Computed values

Compound & Symmetry & Case & Theory & Remark & Result \\
\hline
Ta(CH2)(CH3)2Cl2(ads) → Ta(CH3)2Cl2(ads) + CH2(ads) on TaSi2(10-12) with Si termination & - & - & r2SCAN+rVV10//rev-vdW-DF2 & this method puts whole depositions too far uphill; the surface itself rearranges & ΔE_rxn (species adsorbed separately) -0.19 eV \\
gas-phase reaction ZrCl(NH2)3 → ZrCl(NH2)2 + NH2 & - & - & PBE0-D3(BJ) & - & reactant Zr-N distance to the leaving group 2.025 angstrom; total Wiberg-Mayer bond order to the leaving ligand 1.08; relaxed force constant of the breaking bond 311 N/m; sum of Bader atomic charges over the leaving ligand in the reactant -0.58 e; ΔE_elec for dissociation into unrelaxed fragments 444 kJ mol⁻¹ \\
one Zn atom on free-standing monolayer h-BN with a single B vacancy & - & - & rev-vdW-DF2 on r2SCAN+rVV10 geometries & not checked against measurements; leaving the opening costs more & permeation barrier across the sheet, referenced to the landing site 0.73 eV \\
first transition state in the aqueous cleavage of the Hf-O bond of Hf(OH)3-OY(OH)2(H2O) (a cluster model of doped or mixed HfO2) by HF with H3O⁺ & - & 3 further explicit waters, etchant at 1 mol/L, its parts already together, a path on which the metal first binds the new group; at this point: Hf-F forms & B3LYP-D4/C-PCM & - & internuclear distance of the scissile Hf–O bond to the leaving group 2.098 angstrom; imag. freq. (abs. value) 111 cm⁻¹; length of the forming Hf–F bond 3.084 angstrom; angle between the forming bond and the leaving-group bond 78 degrees \\
chlorine-on-oxygen substitutional defect in amorphous indium-gallium-zinc oxide (In:Ga:Zn molar ratio of 4:1:1) & - & at an O site originally bonded to Zn at 2.02 Å, In at 2.16 Å, In at 2.16 Å, In at 2.39 Å & HSE06 (relaxed in HSE06) & a learned potential made the glass; not checked against measurements; one site in one model & energy of the oxygen vacancy filling reaction with half a molecule of Cl2 (defect charge 0 unfilled and +1 filled, Fermi level at the conduction band minimum, negative if favoured) -2.35 eV; energy of the oxygen vacancy filling reaction with half a molecule of Cl2 (defect charge +2 unfilled and +1 filled, Fermi level at the conduction band minimum, negative if favoured) -2.01 eV \\
Si0.5Ge0.5(100)-(2×1), with one Cl on each dimer atom & - & etch step (*Ge)(*Si)SiCl2 → the surface without it + SiCl2(g) (SiCl2 leaving; once the site has reacted with 1 Cl2), 1.22 nm² cell & HSE06-D3(BJ)//r2SCAN+rVV10 with a ωB97M-V cluster correction & not checked against measurements; includes the strain of a crowded layer; one random arrangement of the alloy & reaction energy excluding product desorption 1.63 eV \\
molybdenum & Im-3m, #229 & suspended 0.86 nm diameter [111]-oriented nanowire, 10 atoms per repeat, 300 K, current along the wire & RPBE on rescaled r2SCAN geometries & not checked against measurements; functionals differ widely on its moments; the k-mesh may miscount a channel & Sharvin conductance 10.6 G₀; ballistic electrical conductance divided by cross-section area 1.41 ×10¹⁵ S/m²; ballistic conductance per area normalized to the bulk value 1.15; σ/σ_bulk in the constant relaxation time approximation with τ = τ_bulk 0.683 \\
pseudomorphic Hf film on W(100) & - & 1 monolayer & r2SCAN+rVV10 & the slab's magnetism may be an artefact & Φ 4.15 eV; shortest bond from the contact layer to a substrate W atom 2.80 angstrom; mean Bader charge per first-layer atom 0.83 e; absolute Hirshfeld spin moment per atom of the top layer 0.01 μ_B; d-band centre of the outermost atomic layer, referenced to the Fermi energy 1.50 eV \\
B-doped Σ9 (114)[1-10] symmetric tilt grain boundary in bcc W & - & interstitial, 2.35 solute atoms per nm² & PBEsol + Landauer transport & the same calculation in r2SCAN missed its lab check on pure metals' clean boundaries; may not be converged & impurity-induced excess boundary resistance (resistance × area) -0.060 fΩ m²; specific resistance 1.17 fΩ m²; mean probability of electron backscattering at the interface 52.6 %; areal Landauer conductance 0.4508 ×10¹⁵ S/m² \\
hydrolytic Ge–N bond scission by H2O in aqueous solution (oxidised germanium nitride surface modelled as a Ge(OH)3-NH2 cluster) & - & 3 further explicit waters, in pure water, associative path & PBE0-D3(BJ)/SMD//B3LYP-D4 & this method missed its lab check; the change with temperature is unreliable & log10 of the per-bond transition state theory rate in s⁻¹ at 80 °C in pure H2O 5.8; log10 of the per-bond transition state theory rate in s⁻¹ at 160 °C in pure H2O 5.5 \\
ordered In0.125Al0.875N & Cm, #8 & point defect Cr(Al), an ordered alloy, on the 4b site with 4 N neighbours at a mean 1.89 Å & HSE06 & this method missed its lab check on levels & spectral width of the emission at T = 300 K (e⁻ capture, initial q = +1) 0.68 eV \\
reaction BN(C(CH3)(NCH(CH3)2))(CH(CH3)2)* → iPr-amd* + B* on Cu(111) & - & iPr-amd: N,N'-diisopropylacetamidinate & r2SCAN+rVV10//rev-vdW-DF2 & not checked against measurements & ΔE_rxn (species adsorbed separately) 1.85 eV \\
substitutional carbon on the silicon site in the vicinity of the polar-face 4H-SiC/SiO2 interface & - & 1.4 Å into the 4H-SiC from interface 2, the C face, (000-1), of 4H-SiC against SiO2, at a site bonded to 4 C & r2SCAN & one site in one model; includes a wider rearrangement of the stack; the same calculation in HSE06 missed its lab check & U_eff = E(q+1) + E(q−1) − 2E(q) at q = +1 -0.95 eV; U_eff = E(q+1) + E(q−1) − 2E(q) at q = -1 -0.11 eV \\
a-InGaZnO4 model prepared by cooling at 3 K/ps & - & O atom (bonded to 1 In, 2 Ga and 1 Zn; 2.71 Å from the defect) at an O vacancy (charge 0; the missing O was bonded to 3 In and 1 Zn; nearest metals In at 1.4 Å, In at 2.0 Å, In at 2.7 Å, Zn at 2.7 Å and Ga at 3.1 Å) & HSE06 on r2SCAN geometries & such values missed their lab check; a learned potential made the glass; it may ionize in a larger cell & C_Q (e²qQ/h) of ¹⁷O 3.00 MHz \\
splitting of surface-bound MoONCl into surface-bound MoON and one chlorine adatom on the (001) face of beta-Mo2N terminated by molybdenum and nitrogen & - & - & rev-vdW-DF2 & this method missed its lab check & activation barrier relative to the adsorbed reactant 0.54 eV \\
interstitial O near the interfaces of the HfO2/SiO2 stack on Si(001) & - & 0.6 Å into the Si from interface 1, the upper (001) face of Si against SiO2, bonded to 2 Si at charge 0, bonded to 2 Si at charge -2 & HISS & one site in one model; a metastable level in HSE06; the same calculation in HSE06 missed its lab check & defect level (-1/-2) above EV of silicon 1.12 eV \\
a-In–Ga–Zn–O with cation ratio In:Ga:Zn = 4:2:3 & - & H atom (neighbours Zn at 1.70 Å (which has 4 O), Zn at 1.71 Å (3 O); nearest O at 2.77 and 2.99 Å) at an O vacancy holding one H (charge +1; as H on metal; the missing O was bonded to 1 In, 1 Ga and 2 Zn; nearest metals Zn at 1.9 Å, Zn at 2.0 Å, Ga at 2.9 Å, Ga at 3.0 Å and In at 3.7 Å) & HSE06 on r2SCAN geometries & such values missed their lab check, which had only other elements; a learned potential made the glass; includes a lasting rearrangement of the glass & C_Q(²H) -0.041 MHz; quadrupole asymmetry parameter η 0.73 \\
gas-phase dissociative electron attachment e⁻ + Sb(NMe2)3 → Sb(NMe2)2 + NMe2⁻ & - & - & ωB97M-V//ωB97X-D3(BJ) & not checked against measurements & thermodynamic threshold (T = 0 K) 1.86 eV \\
an O vacancy near the interface of monoclinic HfO2(001) on amorphous SiO2 & - & 1.5 Å into the monoclinic HfO2 from interface 1, at a site bonded to 3 Hf, Fermi level at the VBM of monoclinic HfO2, against O2 molecules & HISS & one site in one model; not checked against measurements & formation energy (q = +2) -1.31 eV; formation energy (q = +1) 2.62 eV; formation energy (q = 0) 7.22 eV; formation energy (q = -1) 13.31 eV; formation energy (q = -2) 20.12 eV \\
HCl-modified H-Si(111) (originally one H on each top Si, 1.7 HCl/nm² added) & - & recoil ejection of SiH2 from the surface, kick along the outward normal to the group SiH2 as a whole, which has 2 Si-Si bonds to the surface and whose Si lies 0.93 Å below the highest atom, 1.15 nm² cell at 0 K & r2SCAN & - & mean length of its Si-Si bonds to the surface (before the kick) 2.37 Å; mean Si-H bond length within the group (before the kick) 1.49 Å; net Bader charge on the group before the kick 0.15 e \\
a-In–Ga–Zn–O with cation ratio In:Ga:Zn = 1:1:4 & - & O atom (bonded to 4 Zn; 3.91 Å from the defect) at an O vacancy (charge +2; the missing O was bonded to 4 Zn; nearest metals Zn at 2.0 Å, Zn at 2.1 Å, Zn at 2.2 Å, Zn at 2.8 Å and Zn at 3.3 Å) & r2SCAN & such values missed their lab check; a learned potential made the glass; the sign means little, as η is near 1 & C_Q (e²qQ/h) of ¹⁷O -2.78 MHz; quadrupole asymmetry parameter η 0.90 \\
3C-SiC (F-43m) with Al on 3.12% of the Si sites (1.5×10²¹ cm⁻³) & - & periodic array of neutral dopants, at the undoped r2SCAN lattice, no spin-orbit coupling & TASK on r2SCAN geometries & not checked against measurements & depth of the Fermi level below the VBM 0.144 eV; height of the conduction-band minimum (CBM) above the Fermi energy 2.124 eV \\
gaseous HfOI & - & name: iodooxohafnium & binary-encounter-Bethe (BEB) theory on Hartree-Fock orbitals with an ωB97M-V threshold & not checked against measurements; Hartree-Fock's electronic state may differ from DFT's & rate coefficient for ionization by electron impact (Maxwell–Boltzmann distribution, k_BT_e = 2 eV) 7.8e-16 m³/s; rate coefficient for ionization by electron impact (Maxwell–Boltzmann distribution, k_BT_e = 3 eV) 4.7e-15 m³/s; rate coefficient for ionization by electron impact (Maxwell–Boltzmann distribution, k_BT_e = 5 eV) 2.4e-14 m³/s; rate coefficient for ionization by electron impact (Maxwell–Boltzmann distribution, k_BT_e = 10 eV) 9.9e-14 m³/s \\
zinc-blende GaP & F-43m & interstitial As & HSE06 & a lower state may be missing; a further charge may be stable; this method missed its lab check & lowest value of q among the stable charge states -1 e \\
N-doped 180° (100) domain wall (N on the O site) in the polar orthorhombic Pca2_1 phase of Hf0.5Zr0.5O2 & - & with the tetragonal pattern kept and the polar layers in register, cations ordered in planes that alternate along c, charge -1, defect at (0.25, 0.75, 0.25) of the non-polar parent's cell, 3-fold O site, one defect per 51 Å² of wall & r2SCAN on r2SCAN+rVV10 geometries & not checked against measurements; uncorrected for its images' field, which can attract the wall & abs(ΔE) between the two domains 0.037 eV \\
ZrO2:La (Pca2₁, 6.25% cation-site substitution, 1.56% of O sites vacant for charge balance) & - & stress-free, one quasi-random Zr30La2O63 cell, uniform polarization reversal with the polar and spacer layers swapping roles & r2SCAN+rVV10 & this method missed its lab check; real films switch at far lower fields & forward-switching intrinsic Ec, from the steepest gradient of the energy–polarization path 8.1 MV/cm; intrinsic coercive field for backward switching, from the steepest slope of the energy path 2.8 MV/cm \\
reaction Cu(dmap)2* → Cu(CH3N(CH3)CH2CH(CH2)O)(dmap)* + H* on Al-terminated θ-CuAl2(001) precovered with 15.9 Al per nm² & - & 1.83 nm² cell, dmap: 1-dimethylamino-2-propoxide & harmonic transition-state theory on rev-vdW-DF2 & this method missed its lab check on clean surfaces' barriers; an adsorbed state may be short-lived; the surface itself rearranges; only an estimate, as no saddle converged; may be too fast, as any rise to the separated fragments isn't counted & log10(kf/s⁻¹) at 200 °C -9.6; log10(kf/s⁻¹) at 300 °C -6.0; log10(kf/s⁻¹) at 400 °C -3.5 \\
α-quartz SiO2 & P3221 & P on Si's site, net spin 1 μB at charge 0 and 0 μB at charge -1, in a metastable form at charge -1 & r2SCAN & one charge is never the lowest (negative U) & mass-weighted atomic displacement between the relaxed 0 and -1 charge states 2.61 amu^½ Å; maximum atomic displacement between charge states 0 and -1 0.25 angstrom \\
CaIr3Si7 & R-3c, #167 & r2SCAN structure & r2SCAN + Boltzmann transport with a constant mean free path & not checked against measurements & Δρ⊥/ρ0 (orbital, averaged over three axes, Bλ = 100 T·nm) 2.2 %; Δρ⊥/ρ0 (orbital, averaged over three axes, Bλ = 1000 T·nm) 48 %; orbital magnetoresistance with field parallel to current (average of three axes, B times mean free path = 100 T nm) 1.0 %; orbital magnetoresistance with field parallel to current (average of three axes, B times mean free path = 1000 T nm) 21 % \\
gas-phase oxidative addition of HCl to Co(CH2CHCH2)(CO)2 to form CoH(CH2CHCH2)Cl(CO)2 & - & - & transition-state theory with Eckart tunneling on ωB97M-V//ωB97X-D3(BJ) & this method missed its lab check on rates; may be far slower at low pressure & log10 k at 100 °C (high-pressure limit, k in cm³ molecule⁻¹ s⁻¹) -18.5; log10 k at 200 °C (high-pressure limit, k in cm³ molecule⁻¹ s⁻¹) -17.4; log10 k at 300 °C (high-pressure limit, k in cm³ molecule⁻¹ s⁻¹) -16.7; log10 k at 400 °C (high-pressure limit, k in cm³ molecule⁻¹ s⁻¹) -16.1 \\
ZrO2:Ca (Pca2₁, 3.12% cation-site substitution, 1.56% of O sites vacant for charge balance) & - & clamped to the polar phase's (001) plane at -2% biaxial strain, in its own lowest orientation, one quasi-random Zr31CaO63 cell & PBEsol & not checked against measurements & relative energy with respect to the ferroelectric Pca2_1 film -23.3 meV per formula unit \\
an isolated pair of neutral Br and W atoms & - & lowest electronic state found, relative to the separate atoms & scalar-relativistic ωB97M-V & not checked against measurements; lacks spin-orbit coupling, which matters here & pair interaction energy at an interatomic distance of 1.1 Å 133.4 eV; pair interaction energy at an interatomic distance of 1.2 Å 86.67 eV; pair interaction energy at an interatomic distance of 1.3 Å 55.43 eV; pair interaction energy at an interatomic distance of 1.4 Å 35.19 eV; pair interaction energy at an interatomic distance of 1.5 Å 21.77 eV; pair interaction energy at an interatomic distance of 1.6 Å 12.70 eV \\